We ran DFT-HSE06 on hexagonal AlCo$_{3}$U$_{2}$ (space group P6$_{3}$/mmc) and found that its theoretical band gap is 0.00 eV.

When tetragonal ZrTi$_{3}$O$_{8}$ (space group P-42m) is calculated with SCAN+rVV10, the theoretical band gap is 2.85 eV.